DFT results

α-cristobalite SiO2(101) slab bearing 4.9 single silanols (≡Si-OH) per square nanometer of surface, band of the symmetric C-H stretch of CH3 bonded to In (2 modes per cell) at the reacting site after the step O-SiMe3* + InMe3 → O-InMe2* + SiMe4 (earlier: SiMe3(NMe2) binds at O-H and loses NMe2 as HNMe2), A_cell = 1.6 nm² | rev-vdW-DF2 (remark: not checked against measurements; the product may have lower forms) | IR intensity per cell from the dynamic dipole normal to the surface 3.2 km/mol